Calculated properties

We ran PBEsol ΔSCF on r2SCAN+rVV10 geometries on a Cl atom (in BCl2; bonded to B; one of 2 alike) of reacted BCl3 (split into BCl2 (on O) and Cl (on Si)) on a-SiO<sub>2</sub> (4.1 F/nm²) (at a coverage of 0.69/nm²) (remark: its lab check passed, but had no case like this; one small patch, and a learned potential made the glass; the surface is metastable, as it has a lower form; other products may be lower) and found that its chlorine 2p3/2 ionisation energy referred to the adsorbate-free surface's vacuum level after calibration against a single measured line is 206.26 eV.
When a Cl atom (bonded to Si) of intact adsorbed SiCl4 on monoclinic HfO<sub>2</sub>(-111) hydroxylated to 2.3 bridged and 2.3 terminal OH groups/nm² (at a coverage of 0.76/nm²) is calculated with r2SCAN ΔSCF on r2SCAN+rVV10 geometries (remark: its lab check passed, but had no case like this; at best metastable, as a reacted form is lower), the chlorine 2p3/2 ionisation energy referred to the adsorbate-free surface's vacuum level after calibration against a single measured line is 204.88 eV.
We ran r2SCAN ΔSCF on r2SCAN+rVV10 geometries on a Cl atom (bonded to Ta; Cl-Ta 2.36 Å) of intact adsorbed TaCl5 on bare α-Al2O3(0001) (coverage 0.73 per nm²) (remark: its lab check passed, but had no case like this) and found that its chlorine 2p3/2 ionisation energy referred to the adsorbate-free surface's vacuum level after calibration against a single measured line is 203.41 eV.
When a Cl atom (bonded to 3 Ru of the surface; one of 2 alike) of the adsorbed product of the step SiH2Cl* → SiH2* + Cl* (earlier: SiH2Cl2 dissociates at its bond to Cl) on bare (0001)-oriented ruthenium surface (at a coverage of 0.99/nm²) is calculated with RPBE ΔSCF on r2SCAN+rVV10 geometries (remark: its lab check passed, but had no case like this; two H had left the Si atom beforehand, which the equation doesn't show; the product may have lower forms), the BE(Cl 2p3/2) relative to the Fermi edge with single-line experimental calibration is 198.81 eV.